DFT results

We ran DFT (r2SCAN) on Au2Ca2AsP in P-6m2 (remark: metallic, and in good metals electrons carry most of the heat) and found that its bulk over shear modulus is 2.09, its longitudinal sound speed is 4.01 km/s, its transverse sound speed is 2.17 km/s, its mean sound speed is 2.42 km/s, its Debye temperature is 259 K and its minimum lattice thermal conductivity is 0.60 W/(m K).